Calculated properties

crystal, symmetry, functional, "upper limit of the Fermi level under n-type doping, measured down from the CBM [eV]", p-type dopability limit above the valence band edge [eV]
BeNa2O4Si, "P2_1/c, no. 14", "the study of doping limits (r2SCAN, against HSE06's band edges)", 0.67, 0.73